Calculated properties

BLYP predicts that the (100) facet of V-phase Sc2AlSi2 (19.6 Å thin film) has a work function φ of 2.83 eV.
HSEsol predicts that the (100) facet of zirconium niobium silicide (Zr2NbSi2) (space group P4/mbm, No. 127) (10.3 Å thin film) has a work function φ of 3.67 eV.
DFT-PBEsol gives the (0001) facet of niobium carbide (Nb3C2) (space group R-3c, No. 167) (12.5 Å thin film) a work function φ of 4.72 eV.
DFT-PBEsol predicts that the (100) surface of Ca2Ag3In2 (space group C2/m) (10.2 Å film) (remark: doubtful: this method may have relaxed the cell to another structure than the given one) has a work function φ of 3.20 eV.
MS1 gives the (100) facet of SrRuIrGa2 intermetallic (space group I-4m2, No. 119) (12.7 Å thin film) a work function φ of 3.90 eV.
OFR2 gives the (10-11) facet of magnesium rhodium germanide (Mg2Rh3Ge2) (space group R-3m, No. 166) (10.9 Å thin film) a work function φ of 4.14 eV.
DFT-PBEsol gives the (11-20) facet of lanthanum palladium silicide (LaPdSi) (space group P6_3/mmc, No. 194) (4.2 Å thin film) a work function φ of 3.75 eV.
DFT-r2SCAN gives the (11-20) surface of Co3Cu (space group R-3m) (4.9 Å film) a work function φ of 4.48 eV.
DFT (LDA) gives the (100) surface of MnCo (space group Pmma) (9.7 Å film) a work function φ of 5.58 eV.
HISS gives the (001) facet of nickel germanide (Ni3Ge4) (space group C2/m, No. 12) (14.0 Å thin film) a work function φ of 4.60 eV.
optB88-vdW predicts that a (111) surface slab of VPd3 intermetallic (about 11 Å thick, with platinum in place of the outermost palladium) has a work function φ of 5.24 eV.
DFT-HSE06 gives the (0001) surface of Au2AgZn4 (space group R-3m) (13.8 Å film) (remark: doubtful) a work function φ of 4.08 eV.
HISS gives the (10-10) facet of iridium palladium telluride (IrPd2Te6) (space group P-31m, No. 162) (18.5 Å thin film) a work function φ of 4.96 eV.
DFT-PBEsol predicts that the (11-20) surface of Au3Sb2 (space group R-3m) (4.0 Å film) has a work function φ of 4.62 eV.
v2-sregTM predicts that the (110) facet of AuBi intermetallic (space group Fm-3m, No. 225) (14.4 Å thin film) has a work function φ of 4.43 eV.
DFT-HSE06 predicts that the (110) facet of Sr4Mg5La intermetallic (space group P4/mmm, No. 123) (5.7 Å thin film) has a work function φ of 2.77 eV.
mTASK gives the (101) surface of PdAg4Zn5 (space group P4/mmm) (9.1 Å film) a work function φ of 3.58 eV.
DFT-r2SCAN predicts that the (110) facet of Ba2AuCu intermetallic (space group Fm-3m, No. 225) (11.0 Å thin film) has a work function φ of 2.22 eV.
vdW-DF gives the (110) facet of La8Zn intermetallic (space group I4/mmm, No. 139) (15.1 Å thin film) a work function φ of 1.99 eV.
DFT-HSE06 predicts that a (010) surface slab of calcium yttrium zirconium nitride (Ca3YZr2N6) (approximately 10 Å in thickness, {11-20}-oriented in the parent hexagonal frame, strontium in place of the outermost calcium) has a work function φ of 3.58 eV.
SG4 predicts that the (001) surface of Hf5TaRu6 (space group Immm) (6.8 Å film) has a work function φ of 4.31 eV.
DFT-HSE06 gives the (110) surface of Y3PdCu2 (space group P4/mmm) (9.7 Å film) a work function φ of 3.17 eV.
DFT-PBEsol gives the (11-20) surface of Ba5Sr2 (space group R-3m) (3.4 Å film) a work function φ of 2.36 eV.
DFT-r2SCAN gives the (001) surface of Pd3Ag2Sn (space group P2/m) (6.9 Å film) a work function φ of 4.57 eV.
DFT-HSE06 predicts that a (100) surface slab of Mn2Ga5 intermetallic (about 9 Å thick, with tin in place of the outermost gallium) (remark: doubtful) has a work function φ of 4.09 eV.
SG4 predicts that a (110) surface slab of Co2GaAl intermetallic (thickness t ≈ 8 Å) has a work function φ of 4.84 eV.
HSE12s predicts that the (110) facet of CrZn4 intermetallic (space group I4/m, No. 87) (8.4 Å thin film) has a work function φ of 3.97 eV.
DFT-HSE06 predicts that an As-for-Se substitution (As(Se)) (next to 3 Al) in a sheet of indium aluminum selenide (InAlSe3) (4.76% As doping) (remark: doubtful: a missing or small moment may come from starting with too little spin, or none) has a work function φ of 6.83 eV.
BEEF-vdW predicts that a (101) film of LaY2Sc2 (about 12 Å thick (on the ordered crystal's own axes), with Hf for the outermost Sc) has a work function φ of 3.19 eV.
DFT-PBEsol gives the (11-20) facet of magnesium yttrium sulfide (MgY2S3) (space group P-3m1, No. 164) (7.6 Å thin film) a work function φ of 2.77 eV.
HSE12s predicts that the (100) facet of hafnium tantalum vanadium carbide (Hf2Ta3VC6) (space group C2/m, No. 12) (4.7 Å thin film) has a work function φ of 3.56 eV.
HSEsol gives the (110) facet of MgInBi intermetallic (space group F-43m, No. 216) (9.9 Å thin film) (remark: doubtful) a work function φ of 3.92 eV.